Calculated properties

trigonal SSeTe₂W₂ (#156), (0001) in-plane biaxial strain of +1.5% / GLLB-SC / hole conductivity effective mass (directional harmonic mean) 0.771 m_e
HfGeO4 (P21/c) / revPBE / hole conductivity effective mass (directional harmonic mean) 1.910 m_e
CdSn5O6 (Cm) / DFT-PBE / hole conductivity effective mass (directional harmonic mean) 1.378 m_e
hexagonal ordered W₀.₂₅Mo₀.₇₅Te₂ (#187), +3% uniaxial deformation along [0001] / rSCAN / hole conductivity effective mass (directional harmonic mean) 0.646 m_e
Ta3VS10 (Amm2) / AM05 (remark: doubtful) / hole conductivity effective mass (directional harmonic mean) 0.746 m_e
monoclinic ordered In₀.₅Al₁.₅O₃ (#8), lattice parameters set to InGa₃O₆ values / DFT-PBE / hole conductivity effective mass (directional harmonic mean) 5.804 m_e
OZn / DFT (r2SCAN) / hole conductivity effective mass (directional harmonic mean) 0.561 m_e [measured: hole mass 0.59 m_e (overall value)]
S₅TeW₃, 2D slab / DFT-PBEsol / hole conductivity effective mass (directional harmonic mean) 0.466 m_e
orthorhombic HfO₆Pb₂Ti (#38) / DFT-PBEsol / hole conductivity effective mass (directional harmonic mean) 0.540 m_e
rhombohedral MgPbS₂ (#160), under 1.5 GPa / DFT (LDA) / hole conductivity effective mass (directional harmonic mean) 0.669 m_e
orthorhombic AlNbO₆Pb₂ (#25) / DFT (r2SCAN) / hole conductivity effective mass (directional harmonic mean) 0.514 m_e
wurtzite ClCu, -1.6% uniaxial deformation along [11̄00] / GFN1-xTB (tight binding) / hole conductivity effective mass (directional harmonic mean) 2.636 m_e / E_strain 0.598 meV/atom / σ_uniaxial (tensile > 0) -0.567 GPa [measured: unstrained ClCu (F-43m): hole mass 1.8 m_e (from exciton reduced and total masses, exciton spectroscopy)]